Calculated properties

Q: What does LDA give for Sc3Ga5N8 (I-4m2)?
A: The excess enthalpy over a mechanical mixture of F4̄3m ScN and F4̄3m GaN is 82.57 meV atom⁻¹ and the hole effective mass (harmonic mean over directions) is 1.500 m₀.